Calculated properties

Crystal & Space group & Functional & E$_f$ [eV atom⁻¹] \\
\hline
Mg$_6$Ga$_2$N & Fm$\bar{3}$m, cubic & r²SCAN & -0.30 \\